{"compound": "GaAl₃PAs₃", "space_group": "P3m1", "system": "neutral Ga-site vacancy (VGa), supercell size: 32 atoms, reference: pure elements", "method": "r2SCAN", "remark": "doubtful", "E_f [eV]": 3.8}
{"compound": "NbNi5", "space_group": "F-43m", "system": "V substituting for Nb, 1 in 4", "method": "r²SCAN+rVV10", "density of states within about 0.4 eV of the Fermi energy [states/eV per atom]": 0.902}
{"compound": "Ta₃WMn₂(101) surface", "space_group": "P4/mmm", "system": "11.7 Å thick", "method": "r2SCAN", "density of states within about 0.2 eV of the Fermi energy [states/eV per atom]": 0.565, "spin polarization near the Fermi level [%]": 6.81, "highest spin magnetic moment among all atomic sites [μ_B]": 4.126}
{"compound": "Ga₄Al₂P₃Sb₂As", "space_group": "R3", "method": "PET-OMat-S (machine-learned potential)", "C44 [GPa]": 30.09, "maximum zone-centre vibrational frequency of the computational cell [cm^-1]": 369.6, "polycrystalline Poisson's ratio ν (Hill average)": 0.251, "calculated Vickers hardness (empirical relation) [GPa]": 5.472, "polycrystalline longitudinal sound velocity [km s⁻¹]": 5.052, "polycrystalline shear wave velocity [km s⁻¹]": 2.913}
{"compound": "FeGaGe", "space_group": "Fddd", "system": "Sn substituting for Ge, 25% Sn", "method": "PBEsol", "density of states within about 0.4 eV of the Fermi energy [states/eV per atom]": 0.524, "spin polarization near the Fermi level [%]": -24.85, "net spin magnetisation per cell [μ_B]": 4.386, "highest spin magnetic moment among all atomic sites [μ_B]": 1.274}
{"compound": "GaScInN₃", "space_group": "Cc", "method": "rSCAN", "theoretical bandgap energy [eV]": 2.3}
{"compound": "ScFeSi", "space_group": "I4/mmm", "method": "PBEsol+DMFT", "theoretical bandgap energy [eV]": 0.0}
{"compound": "K3Na2I5", "space_group": "Immm", "method": "GW (G0W0@r²SCAN)", "theoretical largest gap near EF [eV]": 5.912, "theoretical HOMO-LUMO gap [eV]": 5.912}